Computed values

r²SCAN gives an O atom (bonded to 3 In and 1 Ga; 2.49 Å from the defect) at an O vacancy (charge +2; the missing O was bonded to 4 In; nearest metals In at 1.8 Å, In at 2.3 Å, In at 2.5 Å, In at 2.8 Å and Ga at 3.5 Å) in amorphous In-Ga oxide (In:Ga = 2:1) (remark: such values missed their lab check; a learned potential made the glass; includes a lasting rearrangement of the glass) a ¹⁷O quadrupolar coupling constant C_Q of 3.13 MHz and an electric field gradient asymmetry parameter of 0.84.
HSE06 ΔSCF on r2SCAN+rVV10 geometries predicts that a Mo atom (bonded to 6 F, and to 2 O of the surface) of intact adsorbed MoF6 on hydroxylated m-HfO2(-111) surface with terminal OH, bridging OH and H2O coverages of 2.3, 2.3 and 2.3 nm⁻² (0.76 nm⁻² coverage) (remark: not checked against measurements; a bond of the surface opens; less sure, as electrons probably drifted into a level that the hole pulls down; less sure for a transition metal in a compound) has a Mo 3d5/2 binding energy shift relative to Mo bonded to 6 F in gas-phase MoF6 of -4.26 eV.
PBEsol on r2SCAN+rVV10 geometries gives Sn_Zn at the 180° domain wall parallel to (21-30) in hexagonal wurtzite ZnO (IDB* wall with one kink per 2.5 unit cells, moving by kink propagation, q = +2, wall area per defect 89 Å²) (remark: not checked against measurements; uncorrected for its images' field, which can attract the wall) a domain-wall binding energy of the defect (positive = bound) of 0.298 eV and a defect energy offset between the two domains, magnitude of 0.000 eV.
rev-vdW-DF2 gives chd adsorbed on Ru(0001) precovered with 1.3 hfac per nm² (1.59 nm² cell, chd: 1,3-cyclohexadiene, hfac: hexafluoroacetylacetonate) a nearest surface Ru distance from adsorbate C of 2.18 Å, a nearest surface Ru distance from adsorbate H of 1.87 Å, a max. C-C bond length (adsorbate) of 1.53 Å and an intra-adsorbate C–H bond length of 1.16 Å.
optB88-vdW//rev-vdW-DF2 predicts that Cu(iPr-amd) adsorbed on Al/Cu-terminated η2-CuAl(001) (axes b < c < a) (iPr-amd: N,N'-diisopropylacetamidinate) (remark: the same calculation in rev-vdW-DF2 missed its lab check) has an Ead (negative = bound) of -4.44 eV and a formation energy w.r.t. Cu(s) + CH4(g) + NH3(g) + H2(g) of 5.02 eV.
r2SCAN ΔSCF on r2SCAN+rVV10 geometries predicts that a C atom (in C5MoO5; bonded to O and Mo; one of 5 alike) of reacted Mo(CO)6 (split into C5MoO5 (on Ge and Si) and CO (on Si)) on buckled-dimer Si0.5Ge0.5(100)p(2×2) surface without adsorbates (0.82 nm⁻² coverage) (remark: not checked against measurements; one random arrangement of the alloy; other products may be lower) has an initial-state part of the C 1s shift (relative to C bonded to O and Mo in gaseous hexacarbonylmolybdenum) of 0.07 eV.
binary-encounter-Bethe (BEB) theory on G0W0 levels//ωB97X-D3(BJ) gives gaseous TaOF2 (name: difluorooxotantalum) (remark: not checked against measurements) a total electron ionization cross section at 70 eV of 7.89 Å², a total electron ionization cross section at 100 eV of 8.18 Å², a total electron ionization cross section at 200 eV of 7.19 Å², a total electron ionization cross section at 500 eV of 4.60 Å² and a total electron ionization cross section at 1000 eV of 2.89 Å².
ωB97M-V//ωB97X-D3(BJ) predicts that the gas-phase protolysis NbH3Cp2 + CH3OH → NbH3(CH3O)Cp + CpH (remark: this method missed its lab check on activation energies) has an enthalpy of the singlet transition state relative to the separated reactants at 298 K of 150.3 kJ/mol.
r2SCAN+rVV10//rev-vdW-DF2 predicts that adsorbed NO on Al/Ru-terminated RuAl(110) (remark: the same calculation in rev-vdW-DF2 missed its lab check on binding energies; the slab's lower magnetic state isn't used) has an adsorption Gibbs free energy ΔG_ads(T, p) at T = 200 °C and p = 10 Pa, harmonic approximation of -1.68 eV, an adsorption Gibbs free energy ΔG_ads(T, p) at T = 300 °C and p = 10 Pa, harmonic approximation of -1.44 eV and an adsorption Gibbs free energy ΔG_ads(T, p) at T = 400 °C and p = 10 Pa, harmonic approximation of -1.21 eV.
LAK ΔSCF on r2SCAN geometries gives a Ga atom (neighbours O at 1.82, 1.83, 1.85 and 1.88 Å; nearest metal In at 3.04 Å) in non-crystalline In–Ga–Zn oxide with [In]:[Ga]:[Zn] = 4:1:1 (non-defective cell, melt-quench realization 7) (remark: not checked against measurements; a learned potential made the glass) a Ga 2p XPS binding energy shift vs. the mean over Ga atoms in the defect-free film of -0.37 eV.
RPBE on r2SCAN geometries gives osmium at the aluminum position in tetragonal Ru2Al3 (I4/mmm, #139) (energetically preferred site among the inequivalent ones) (remark: not checked against measurements) a solution energy of Os relative to bulk Os and bulk Al of 2.46 eV.
PBEsol predicts that the band of the O-H stretch of weakly hydrogen-bonded OH bonded to Si (the lower in wavenumber of 2 such; one mode per cell) at the reacting site after the step Sn-O-H* + HfCl4 → Sn-O-HfCl3* + HCl (earlier: SnCl4 binds at O-H and loses Cl as HCl, then H2O replaces the grafted group's Cl with OH, releasing HCl (three times)) on Q³ α-cristobalite SiO2(101) surface (4.9 SiOH nm⁻²) (simulation cell of 1.6 nm²) (remark: not checked against measurements; the product may have lower forms) has an IR intensity per cell from the dynamic dipole normal to the surface of 250 km/mol.
ωB97M-V/SMD//B3LYP-D4 predicts that the first intermediate in the aqueous cleavage of the Si-O bond of Si(CH3)(OH)2-OSiH3 (a cluster model of a low-k organosilicate) by H2O2 (keeping its O-O bond) (3 further explicit waters, etchant at 1 mol/L, associative path; at this point: adduct) has a bond order (Wiberg) of the Si–O linkage to the departing fragment of 0.56, an IAO net charge q(Si) of the central atom of 1.77 e and an IAO atomic charge on the departing O atom of -1.04 e.
r²SCAN gives an O atom (bonded to 1 In and 2 Ga; 2.92 Å from the defect) at an O vacancy (charge +2; the missing O was bonded to 2 In and 1 Zn; nearest metals In at 2.2 Å, In at 2.3 Å, Zn at 2.5 Å, Zn at 2.9 Å and Ga at 3.5 Å) in amorphous In-Ga-Zn oxide (In:Ga:Zn = 2:1:2) (remark: such values missed their lab check; a learned potential made the glass) a ¹⁷O quadrupolar coupling constant C_Q of 5.12 MHz and an electric field gradient asymmetry parameter of 0.44.
r2SCAN+rVV10 with HSE06 band edges gives tantalum at the cadmium position in CdTe (chemical potentials referenced to the elemental phases) (remark: not checked against measurements) a defect formation enthalpy with the Fermi energy at midgap of 2.37 eV and a lowest-formation-energy charge state at midgap of 1 e.
r2SCAN+rVV10 predicts that an ordinary Si-O bond near the interface of Si4O5N2 with Si(001) (1.4 Å into the amorphous Si4O5N2 from interface 1, total charge 0, reaction: among the atoms of Si-O + H2, a step that breaks H-H and forms Si-H and O-H) (remark: one path at one site in one model; a more direct path may be much lower; not checked against measurements) has a forward energy barrier of 2.78 eV.
HSE06 predicts that yttrium at the zirconium position adjacent to a vacant oxygen site in monoclinic ZrO2 (P21/c, #14) (ground-state configuration in each charge state) (remark: the supercell may bias an open shell's anisotropy; not checked against measurements) has a (0/-1) charge transition level above the VBM at -1.5% hydrostatic volume change of 4.524 eV, a (0/-1) charge transition level above the VBM at +1.5% hydrostatic volume change of 4.507 eV, a thermodynamic transition level ε(0/-1) relative to the valence band maximum under -2% biaxial strain in the (001) plane of 4.627 eV, a thermodynamic transition level ε(0/-1) relative to the valence band maximum under +2% biaxial strain in the (001) plane of 4.453 eV, a thermodynamic transition level ε(0/-1) relative to the valence band maximum, uniaxial stress along [100] giving -1% strain of 4.533 eV and a thermodynamic transition level ε(0/-1) relative to the valence band maximum, uniaxial stress along [100] giving +1% strain of 4.486 eV.
r²SCAN gives the O atom (of those within 4 Å) whose 1s level changes most at an O vacancy (charge 0) in amorphous In-Ga-Zn oxide (In:Ga:Zn = 5:1:6) (remark: such values missed their lab check; a learned potential made the glass; some sites may ionize in a larger cell; some sites include a lasting rearrangement of the glass) a ¹⁷O NMR quadrupolar coupling magnitude abs(C_Q), averaged over the 5 sites with 1 O–In and 3 O–Zn bonds each of 2.70 MHz.
r2SCAN on HSE06 geometries gives manganese at the gallium position adjacent to a vacant gallium site in GaN (charge 0, spin 5/2, about Cs symmetry, nucleus: Ga with 4 N at 1.92 to 1.95 Å, 5.54 Å from the atom with the most spin, mean of 2 alike) (remark: may be spin-contaminated) a ⁶⁹Ga quadrupolar coupling constant CQ of 10.9 MHz and a N↑ − N↓ in the atom's Voronoi cell of -0.007 electrons.
r²SCAN gives S trapped at a vacancy of Si in TiSi (Pnma) (S next to 7 Ti and 2 Si, including the vacancy's formation, S taken from S2 gas, removed Si referred to the pure element) (remark: not checked against measurements) an energy of solution ΔE_sol (ZPE not included) of -0.28 eV and a dissolution energy including zero-point vibrational energy of -0.26 eV.
TASK gives oxygen vacancy near the Al2O3/In0.5Ga0.5As(110) interface (0.8 Å into the amorphous Al2O3 from interface 2, the lower (110) face of In0.5Ga0.5As against Al2O3, at a site bonded to 2 Al + 1 Ga) (remark: one site in one model; shallow levels aren't counted; includes a wider rearrangement of the stack) a charge state stable throughout the band gap of In0.5Ga0.5As of -1 e.
DD-r2SCAN predicts that C on O's site next to Ca on Al's site in alpha-Al2O3 (R-3c) (in its lowest form at each charge) (remark: not checked against measurements) has a charge-state +1 relaxation volume, Fermi level pinned to the valence band edge of 18.1 Å^3, a relaxation volume (charge state +1, electron reservoir at the CBM) of 26.1 Å^3, a biaxial strain coefficient of the formation energy ((001) plane, tensile strain positive) in charge state +1, Fermi energy at the valence-band maximum of -283 meV/%, a strain derivative of the defect formation energy for uniaxial stress along [100] (tensile strain positive), charge state +1, EF at the VBM, minimum over defect orientations of -133 meV/% and a formation energy change per unit tensile strain under [100] uniaxial stress, highest value over orientations, q = +1, EF at the valence band maximum of -82 meV/%.
r²SCAN predicts that oxygen at the arsenic position adjacent to tin at the gallium position in GaAs (charge 0, C3v symmetry, local vibrational mode: the only one, 2-fold degenerate) has a harmonic ¹⁶O → ¹⁸O isotope shift for the defect O atom of -21.1 cm^-1.
PBEsol predicts that rutile TiO2–GeO2 with (101) superlattice ordering (period of 3 + 1 cation planes, relaxed to zero stress) (remark: not checked against measurements) has a total energy referenced to 0.75 rutile-phase TiO2 plus 0.25 rutile-phase GeO2 of 49.9 meV per formula unit.